Q: What does r2SCAN give for Sr₂Rh₄PtB₄ in Fmmm?
A: The bulk elastic modulus is 167 GPa.

Task: estimate the r2SCAN result for ordered Ba₀.₅Ca₀.₅Pd₂ in F4̄3m.
Answer: bulk elastic modulus 90 GPa

Task: estimate the r2SCAN+rVV10 result for BaAuS₆ in P1̄.
Answer: bulk elastic modulus 28 GPa

Q: What does r2SCAN+U give for CsCo(SO4)2 in P-1?
A: The bulk elastic modulus is 30 GPa.

Q: What does r2SCAN give for Y2IrAgAl4 in Amm2?
A: The bulk elastic modulus is 95 GPa.

Q: What does r2SCAN give for CrRh₂Zn in P4/mmm?
A: The bulk elastic modulus is 200 GPa.

Q: What does r2SCAN give for Sc5NbZn4 in P4/mmm?
A: The bulk elastic modulus is 87 GPa.

Q: What does r2SCAN+U give for CuTi₃Sn₂(PO₄)₆ in P1?
A: The bulk elastic modulus is 51 GPa.